DFT results

According to rev-vdW-DF2, CH3N(CH)NH on Pt(111) has a shortest C-Pt distance (adsorbate C, surface Pt) of 1.93 Å, a shortest N-Pt distance (adsorbate N, surface Pt) of 2.13 Å, a longest carbon-hydrogen bond length in the adsorbate of 1.10 Å, a longest carbon-nitrogen bond length in the adsorbate of 1.46 Å, a d_N–N of the adsorbed species of 1.40 Å and an adsorbate N–H bond length of 1.02 Å.